Simulation summary

According to GAM, a neutral Cu monovacancy (VCu) (site 2 of 2) in Cu₂MgP₂O₈ (#1) (cell size N_atoms = 26) has a net spin moment of the cell of 0.999 μB and a largest spin moment on one atom of 0.600 μB.

According to r2SCAN+rVV10, CaNiIn4 (Cmcm) has a formation energy of -0.38 eV per atom.

At the DFT (r2SCAN) level, a neutral Li interstitial in TeSO4 (Cc) (24-atom cell) shows a net spin moment of the cell of 1 μB.

At the DFT (r2SCAN) level, vanadium-site Ti (Ti_V) (site 2 of 2) in AuV₄C₂S (#187) (substitution level 1/16) shows a density of states within about 0.4 eV of the Fermi level of 0.608 states/eV per atom.

At the hybrid DFT (HSE06) level, a neutral Cs monovacancy (VCs) in NiCsC₂N₂Cl (#139) (cell size N_atoms = 28) shows a net spin moment of the cell of 3 μB and a largest spin moment on one atom of 1.605 μB.

At the DFT (r2SCAN) level, a CoBaGe(101) slab (#129) (14.8-Å-thick slab) (remark: doubtful: the cell isn't fully relaxed) shows a work function of 3.12 eV.

At the SCAN+rVV10 level, a PtY₃Mg₃Si₂(101̄0) slab (#189) (6.2-Å-thick slab) shows a work function of 3.10 eV.

According to r2SCAN+rVV10, a neutral Mo monovacancy (VMo) (site 2 of 2) in Co₃Rh₃Mo₂ (#187) (cell size N_atoms = 24) has a density of states within about 0.4 eV of the Fermi level of 0.747 states/eV per atom, a spin polarisation near the Fermi level of -23.73 %, a net spin moment of the cell of 12.53 μB and a largest spin moment on one atom of 1.735 μB.

According to HSE03, the (110) surface of Sr2Nb2O7 (C2/m) (11.2 Å film) has an ionization energy of 7.01 eV.

According to DFT (r2SCAN), a neutral La monovacancy (v_La) in VLaO₄ (#88) (cell size N_atoms = 48) has a net spin moment of the cell of 3 μB and a largest spin moment on one atom of 0.560 μB.

According to DFT-PBEsol, a NiPd₄Mg₅(101) slab (#123) (11.8-Å-thick slab) (remark: doubtful) has a density of states within about 0.2 eV of the Fermi level of 0.421 states/eV per atom.

At the r2SCAN+SOC level, Ta-site Nb (NbTa) in Ta₂Ti₃C₄ (#12) (substitution level 1/6) shows a density of states within about 0.4 eV of the Fermi level of 0.314 states/eV per atom.

At the DFT (r2SCAN) level, vanadium-site W (W_V) in VFeO₄ (#119) (substitution level 1/4) (remark: doubtful) shows a net spin moment of the cell of 0.001 μB and a largest spin moment on one atom of 3.703 μB.

At the DFT (r2SCAN) level, Li₄OBr₂ (#139) shows a calculated smallest direct gap of 5.597 eV.

According to hybrid DFT (HSE06), SnAgGeSe₄ (#5) has a density of states within about 0.4 eV of the Fermi level of 0.355 states/eV per atom.

According to DFT-PBEsol, a neutral Ti monovacancy (VTi) (next to 10 Pd and 2 Ti) in Pd₅Ti₃ (#72) (cell size N_atoms = 32) (remark: doubtful: it relaxed to a cell whose proportions differ from the given one's by over 8%) has a density of states within about 0.4 eV of the Fermi level of 0.792 states/eV per atom.

At the r2SCAN+SOC level, N-site C (CN) (site 5 of 7) in Ti₃Hf₄N₇ (#160) (doped with 4.76% carbon) shows a density of states within about 0.4 eV of the Fermi level of 0.339 states/eV per atom.

At the hybrid DFT (HSE06) level, a Co₃Ir₂(110) slab (#139) (3.7-Å-thick slab) (remark: doubtful) shows a work function of 4.75 eV.

According to hybrid DFT (HSE06), a neutral O monovacancy (VO) in CoTlB₂O₆ (#148) (cell size N_atoms = 30) (remark: doubtful) has a calculated widest gap near the Fermi level of 0.663 eV.

At the DFT (r2SCAN) level, GaZnSc₂ (#225) shows a lattice constant a of 6.661 Å, a density of 5.057 g/cm³, a mean distance to the nearest neighbour of 2.884 Å and a shortest distance between two atoms of 2.884 Å.

At the DFT (r2SCAN) level, a neutral Ti vacancy (site 1 of 3) in ZrTi3Pt4Si4 (Pm) (24-atom cell) shows a mean outward shift of the defect site's first shell of neighbours of -0.013 Å and a largest shift of a host atom of 0.114 Å.

At the DFT (LDA) level, a ZnCdMgTe₃(010) slab (#44) (11.2-Å-thick slab) (remark: doubtful: it includes the strain energy of another functional's geometry) shows a surface energy of 0.42 J/m².

At the hybrid DFT (HSE06) level, a neutral Y monovacancy (VY) (4-fold site) in Y₄CaSrS₈ (#160) (cell size N_atoms = 28) (remark: doubtful: the cells may differ in a second way, such as a distortion that only some of them made, so their differences needn't come from the stated change) shows a calculated widest gap near the Fermi level of 1.689 eV, a calculated gap between filled and empty levels of 1.469 eV, a net spin moment of the cell of 1 μB and a largest spin moment on one atom of 0.475 μB.

At the HSE03 level, the (11-20) surface of YPd2Sb (P63/mmc) (11.3 Å film) shows a calculated band gap of 0.00 eV.